| formula | symmetry | method | volume [Å³ per atom] |
|---|---|---|---|
| La3GeCl3 | I4132, #214 | r²SCAN+rVV10 | 30.2 |